First-principles data

PBEsol on HSE06 geometries run on alpha-aluminium oxide, interstitial nickel, charge +1, spin 1/2, about Ci symmetry, nucleus: O with 4 Al at 1.87 to 2.04 Å and 1 Ni at 2.13 Å, 2.13 Å from the atom with the most spin, mean of 2 alike finished: ¹⁷O Fermi contact term = 6.64 MHz, uniaxial hyperfine constant b of the oxygen-17 nucleus (A∥ = a + 2b) = -0.68 MHz, ¹⁷O nuclear quadrupole coupling e²Qq/h = 1.72 MHz, atomic spin population (Voronoi partitioning) = -0.006 electrons
HSE run on monoclinic zirconium oxide, cobalt replacing zirconium, charge -1, spin 2, about C1 symmetry, nucleus: O with 1 Co at 1.89 Å and 2 Zr at 2.06 to 2.16 Å, 1.89 Å from the atom with the most spin finished: ¹⁷O Fermi contact term = -19.3 MHz, uniaxial hyperfine constant b of the oxygen-17 nucleus (A∥ = a + 2b) = -4.16 MHz, ¹⁷O nuclear quadrupole coupling e²Qq/h = -2.53 MHz, asymmetry of the EFG tensor = 0.29, atomic spin population (Voronoi partitioning) = 0.213 electrons, atomic s spin population ρs (PAW sphere) = 0.010 electrons
r2SCAN on HSE06 geometries run on m-hafnium dioxide, barium replacing hafnium complexed with titanium replacing hafnium, charge -1, spin 1/2, about C1 symmetry, nucleus: O with 3 Hf at 2.05 to 2.11 Å, 2.59 Å from the atom with the most spin (remark: this charge is never the stable one; in a test radical the isotropic part was over 25% off the all-electron value) finished: ¹⁷O Fermi contact term = -10.2 MHz, uniaxial hyperfine constant b of the oxygen-17 nucleus (A∥ = a + 2b) = -5.83 MHz
PBEsol on HSE06 geometries run on HfZrO4 (Pc), Al on Zr's site next to a vacancy of O, polar orthorhombic phase, Hf and Zr in alternate (001) planes, charge 0, spin 1/2, on the O site with 2 Hf and 2 Zr at a mean 2.19 Å, about C1 symmetry, nucleus: O with 2 Hf at 2.04 to 2.17 Å and 1 Zr at 2.11 Å, 3.5 Å from the atom with the most spin finished: ¹⁷O Fermi contact term = -4.89 MHz, uniaxial hyperfine constant b of the oxygen-17 nucleus (A∥ = a + 2b) = -2.01 MHz, ¹⁷O nuclear quadrupole coupling e²Qq/h = 1.48 MHz, atomic spin population (Voronoi partitioning) = 0.025 electrons
r2SCAN on HSE06 geometries run on cubic MgO (magnesia) (Fm-3m), boron replacing magnesium complexed with nitrogen replacing oxygen, charge +1, spin 1/2, about Cs symmetry, nucleus: O with 6 Mg at 2.00 to 2.14 Å, 3.18 Å from the atom with the most spin, mean of 2 alike (remark: this charge is never the stable one; in a test radical the isotropic part was over 25% off the all-electron value) finished: ¹⁷O Fermi contact term = 0.12 MHz, uniaxial hyperfine constant b of the oxygen-17 nucleus (A∥ = a + 2b) = -0.94 MHz